Simulation summary

Calculations on a Zr(Hf) center in cubic HfAg3S4 [P-43m] (1 in 4) with hybrid DFT (HSE06) yield a substitution energy of 0.0 eV.
With r2SCAN+rVV10, we obtain for the hexagonal MgScCu2(10-10) surface [P63/mmc] (11.4 Å film) a density of states within about 0.2 eV of the Fermi level of 0.677 states/eV per atom.
Calculations on a sheet of Hf3Zr2S5Se5 [Cm] (2 layers) with r2SCAN+D3(BJ) yield a cleavage energy of 0.3 J/m².
With MS-PBEl, we obtain for monoclinic Zr8CO3 [C2/m] a density of states within about 0.4 eV of the Fermi level of 0.625 states/eV per atom.